Calculations on the recoil ejection of W from the surface of (110) surface of tungsten, initially bare, with 7.1 fluorine atoms added per square nanometer (surface-normal outward recoil, W with 10 W-W / 2 W-F bonds to the surface, 1.55 Å below the topmost atom, lateral cell 0.85 nm², 0 K) with r²SCAN molecular dynamics (remark: this method missed its lab check on differences between elements' cohesive energies; the free atom's calculated spin isn't the real one's; it probably has to squeeze past another atom; from the kinematics of one elastic head-on hit from behind, so not a sputtering threshold) yield a lowest helium ion kinetic energy that can impart the threshold recoil of 140 eV, a lowest neon ion kinetic energy that can impart the threshold recoil of 32.7 eV, a lowest argon ion kinetic energy that can impart the threshold recoil of 19.9 eV, a lowest krypton ion kinetic energy that can impart the threshold recoil of 13.6 eV, a lowest xenon ion kinetic energy that can impart the threshold recoil of 12.0 eV and a min. e-beam energy for threshold recoil of 612 keV. With r²SCAN molecular dynamics, we obtain for the recoil ejection of I from the surface of Si(111), with one H on each top Si atom, then modified (H replaced by I: 5.2 per nm²) (kick along the outward normal to the I atom, which has 1 I-Si bond to the surface and is outermost, 1.15 nm² cell at 0 K) (remark: this method missed its lab check on differences between elements' cohesive energies; from the kinematics of one elastic head-on hit from behind, so not a sputtering threshold) a lowest helium ion kinetic energy that can impart the threshold recoil of 30.6 eV, a lowest neon ion kinetic energy that can impart the threshold recoil of 7.66 eV, a lowest argon ion kinetic energy that can impart the threshold recoil of 4.98 eV, a lowest krypton ion kinetic energy that can impart the threshold recoil of 3.79 eV, a lowest xenon ion kinetic energy that can impart the threshold recoil of 3.63 eV and a min. e-beam energy for threshold recoil of 179 keV.